Simulation summary

- Mo₅WN₆ [C2/m, monoclinic]: WC density of states within about 0.4 eV of the Fermi energy 0.483 states/eV per atom
- Al₆Ni₂PtRh₃ [P4mm, tetragonal], (001) in-plane biaxial strain of -1.5%: DFT-r2SCAN density of states within about 0.4 eV of the Fermi energy 0.354 states/eV per atom, energy relative to the unstrained structure 2.148 meV atom⁻¹, average of the two in-plane principal stresses (tension taken as positive) -1.938 GPa
- MnSnN2 [C2/m], +0.8% biaxial strain in the (010) plane: DFT-PBE density of states within about 0.4 eV of the Fermi energy 0.092 states/eV per atom, max. atomic spin moment m_s 4.290 Bohr magnetons, energy relative to the unstrained structure 1.409 meV atom⁻¹, average of the two in-plane principal stresses (tension taken as positive) 2.549 GPa
- RbYCr2O6 [P4/mmm], spins ferromagnetic: DFT (LDA) density of states within about 0.4 eV of the Fermi energy 0.433 states/eV per atom, spin polarization around the Fermi energy 82.67 %, max. atomic spin moment m_s 1.569 Bohr magnetons
- Nb₃Ta₃C₂As₄ [P3̄m1, trigonal]: DFT (LDA) density of states within about 0.4 eV of the Fermi energy 0.704 states/eV per atom
- Pt₂S₂SeTe [P3m1, trigonal]: r²SCAN+rVV10 (remark: doubtful) density of states within about 0.4 eV of the Fermi energy 0.519 states/eV per atom
- Ni₁₃Y₃B₂ [P6/mmm, hexagonal]: LDA (VWN) density of states within about 0.4 eV of the Fermi energy 0.777 states/eV per atom, max. atomic spin moment m_s 0.000 Bohr magnetons
- Ti₃WO₈ [C2/m, monoclinic], +2.25% (010) biaxial strain, out-of-plane dimension fixed: DFT-PBE density of states within about 0.4 eV of the Fermi energy 0.484 states/eV per atom, spin polarization around the Fermi energy 27.72 %, max. atomic spin moment m_s 0.392 Bohr magnetons, energy relative to the unstrained structure 14.13 meV atom⁻¹, average of the two in-plane principal stresses (tension taken as positive) 9.070 GPa
- ordered SnS₁.₇₅Te₀.₂₅ [P3m1, trigonal], (0001) in-plane biaxial strain of +3%: vdW-DF-C09 density of states within about 0.4 eV of the Fermi energy 0.134 states/eV per atom
- LaMnZn2 [P4/mmm], no spin: PW91 density of states within about 0.4 eV of the Fermi energy 1.501 states/eV per atom
- Ni₃RuTi₄Si₄ [Pm, monoclinic]: DFT-r2SCAN density of states within about 0.4 eV of the Fermi energy 0.647 states/eV per atom
- Mo₆C₅ [C2/m, monoclinic]: DFT-PBEsol density of states within about 0.4 eV of the Fermi energy 0.591 states/eV per atom
- Ni₇Co₂Fe₃ [P4̄m2, tetragonal]: DFT-PBEsol density of states within about 0.4 eV of the Fermi energy 0.811 states/eV per atom, spin polarization around the Fermi energy -51.17 %, max. atomic spin moment m_s 2.759 Bohr magnetons
- VMoW₂S₈ [Pmm2, orthorhombic], -1% [001] uniaxial strain: PBE+D3(BJ) density of states within about 0.4 eV of the Fermi energy 0.245 states/eV per atom, energy relative to the unstrained structure 1.305 meV atom⁻¹, uniaxial normal stress (compression negative) -2.225 GPa
- NbTi3O8 [P2/m], +1.5% shear strain between [010] and [001]: DFT-r2SCAN (remark: doubtful) density of states within about 0.4 eV of the Fermi energy 0.332 states/eV per atom
- VNbHf₂O₈ [Cmm2, orthorhombic], -2% [100] uniaxial strain: DFT-PBEsol (remark: doubtful) density of states within about 0.4 eV of the Fermi energy 0.312 states/eV per atom, spin polarization around the Fermi energy 95.02 %
- ordered W₀.₅Mo₀.₅ [R3̄m, rhombohedral]: revTPSS density of states within about 0.4 eV of the Fermi energy 0.552 states/eV per atom
- AlMoTi₂C₂ [P6₃mc, hexagonal], -3% (112̄0) biaxial strain, out-of-plane dimension fixed: DFT-PBE density of states within about 0.4 eV of the Fermi energy 0.336 states/eV per atom, energy relative to the unstrained structure 34.11 meV atom⁻¹, average of the two in-plane principal stresses (tension taken as positive) -15.56 GPa
- In₉Co₂K [P6/mmm, hexagonal], P = 1 GPa: DFT-r2SCAN density of states within about 0.4 eV of the Fermi energy 0.278 states/eV per atom
- Nb₂HfPb₃O₉ [Cmmm, orthorhombic], (001) in-plane biaxial strain of -1%: WC density of states within about 0.4 eV of the Fermi energy 0.303 states/eV per atom, energy relative to the unstrained structure 3.350 meV atom⁻¹, average of the two in-plane principal stresses (tension taken as positive) -4.184 GPa
- Ag9InBi2 [P-6m2]: optB88-vdW density of states within about 0.4 eV of the Fermi energy 0.321 states/eV per atom
- V₃NbTa₂N₆ [P6̄, hexagonal], (0001) in-plane biaxial strain of +3%: DFT-PBEsol (remark: doubtful: the average over energy may be far from the value at the Fermi level itself, and can even change the other way) density of states within about 0.4 eV of the Fermi energy 0.241 states/eV per atom
- Mo₇CrN₈ [P3m1, trigonal]: revPBE density of states within about 0.4 eV of the Fermi energy 0.442 states/eV per atom
- Mo₃TaS₈ [P6̄m2, hexagonal]: DFT-r2SCAN density of states within about 0.4 eV of the Fermi energy 0.166 states/eV per atom